{"formula": "SrAu3Al3", "sg": "Pmmn, #59", "xc": "DFT-r2SCAN", "V/N [Å^3/atom]": 19.7}
{"formula": "MnFe3(PO4)4", "sg": "Pmn2_1, #31", "xc": "r²SCAN+U", "principal EFG component Vzz at the Mn site [×10²¹ V/m²]": 2.72, "asymmetry parameter η of the Mn EFG tensor": 0.50, "magnitude of the Mn quadrupole coupling constant [MHz]": 21.7, "highest Mn NQR frequency [MHz]": 6.22}
{"formula": "MgPb2As2", "sg": "Cmc2_1, #36", "xc": "r²SCAN+rVV10", "distance to the convex hull [meV atom⁻¹]": 55, "E_coh per atom [eV/atom]": 3.10, "density [g/cm3]": 7.21, "energy of formation including the spin-orbit interaction [eV/atom]": -0.231}
{"formula": "Ti2Fe3Sb2", "sg": "R3m, #160", "xc": "DFT-r2SCAN", "ΔEf [eV/atom]": -0.22}